crystal  symmetry  theory  result
MnZnSb  P21/m  r2SCAN  Mn 3d orbital occupancy per atom 5.8; centre of gravity of the occupied Mn 3d states with respect to the Fermi energy -3.12 eV; Zn 3d orbital occupancy per atom 10; centre of gravity of the occupied Zn 3d states with respect to the Fermi energy -7.84 eV; Sb 5s orbital occupancy per atom 1.8; centre of gravity of the occupied Sb 5s states with respect to the Fermi energy -9.99 eV
AgMnIn4S8  No. 160  r2SCAN  In 5p orbital occupancy per atom 1.5; S 3p orbital occupancy per atom 4.7; centre of gravity of the occupied S 3p states with respect to the Fermi energy -3.14 eV
La3Pd2Ge3  No. 63  r2SCAN  La 5d orbital occupancy per atom 2.0; centre of gravity of the occupied La 5d states with respect to the Fermi energy -2.22 eV; La 4f orbital occupancy per atom 0.2; centre of gravity of the occupied La 4f states with respect to the Fermi energy -1.53 eV; Pd 4d orbital occupancy per atom 9.2; centre of gravity of the occupied Pd 4d states with respect to the Fermi energy -3.28 eV
CeScO2Se  No. 99  r2SCAN  O 2p orbital occupancy per atom 4.9; centroid of the occupied O 2p PDOS (E_VBM = 0) -5.06 eV; Se 4p orbital occupancy per atom 4.8; centroid of the occupied Se 4p PDOS (E_VBM = 0) -3.25 eV
Pr2O2S  No. 164  r2SCAN  Pr 5d orbital occupancy per atom 1.4; centroid of the occupied Pr 5d PDOS (E_VBM = 0) -2.39 eV; O 2p orbital occupancy per atom 4.8; centroid of the occupied O 2p PDOS (E_VBM = 0) -2.09 eV; S 3p orbital occupancy per atom 4.8; centroid of the occupied S 3p PDOS (E_VBM = 0) -1.15 eV
Ba2CrN3  No. 2  r2SCAN  Ba 5p orbital occupancy per atom 5.9; centroid of the occupied Ba 5p PDOS (E_VBM = 0) -13.11 eV; Cr 3d orbital occupancy per atom 4.3; centroid of the occupied Cr 3d PDOS (E_VBM = 0) -3.52 eV; N 2p orbital occupancy per atom 4.2; centroid of the occupied N 2p PDOS (E_VBM = 0) -3.04 eV
Rb2Ti3O7  No. 11  r2SCAN  Rb 4p orbital occupancy per atom 6.0; centroid of the occupied Rb 4p PDOS (E_VBM = 0) -9.05 eV; Ti 3d orbital occupancy per atom 2.0; centroid of the occupied Ti 3d PDOS (E_VBM = 0) -2.60 eV; O 2p orbital occupancy per atom 4.9; centroid of the occupied O 2p PDOS (E_VBM = 0) -1.82 eV
TaCu4Zn5  No. 123  r2SCAN  Ta 5d orbital occupancy per atom 4.5; centre of gravity of the occupied Ta 5d states with respect to the Fermi energy -2.16 eV; Cu 3d orbital occupancy per atom 9.8; centre of gravity of the occupied Cu 3d states with respect to the Fermi energy -3.38 eV; Zn 3d orbital occupancy per atom 10; centre of gravity of the occupied Zn 3d states with respect to the Fermi energy -7.66 eV